Calculated properties

Cs4AmF10 [C2/m] / r2SCAN meta-GGA / total magnetic moment per atom 0.20 μB/atom
Fe4S5 [No. 85] / r2SCAN+rVV10 / total magnetic moment per atom 0.00 μB/atom
Ti3Fe2Zn3 [No. 189] / r2SCAN meta-GGA / total magnetic moment per atom 0.06 μB/atom
CuMgP2O7 [No. 5] / r2SCAN meta-GGA / total magnetic moment per atom 0.00 μB/atom
Ti9Zn2Ga [No. 123] / r2SCAN meta-GGA / total magnetic moment per atom 0.00 μB/atom
BaAg2AlF8 [P-1] / r2SCAN meta-GGA / total magnetic moment per atom 0.08 μB/atom
Rb2BrF6 [No. 12] / r2SCAN meta-GGA / total magnetic moment per atom 0.00 μB/atom
FeCo14Ni [Amm2] / r2SCAN meta-GGA / total magnetic moment per atom 1.79 μB/atom
K3Cu2MgCl9 [No. 164] / r2SCAN meta-GGA / total magnetic moment per atom 0.00 μB/atom
Sc6PdIn2 [No. 189] / r2SCAN meta-GGA / total magnetic moment per atom 0.37 μB/atom
double perovskite Ba2MnMoO6 [No. 225] / r2SCAN+U / total magnetic moment per atom 0.00 μB/atom
Sc5Al [Cm] / r2SCAN meta-GGA / total magnetic moment per atom 0.29 μB/atom
Fr2MnI5 [No. 107] / r2SCAN+U+rVV10 / total magnetic moment per atom 0.50 μB/atom
La12Fe6Zn [No. 71] / r2SCAN meta-GGA / total magnetic moment per atom 0.00 μB/atom
Gd3Os4Ge13 [No. 223] / r2SCAN meta-GGA / total magnetic moment per atom 0.00 μB/atom
BaEuZn2O2Se2 [No. 156] / r2SCAN meta-GGA / total magnetic moment per atom 0.87 μB/atom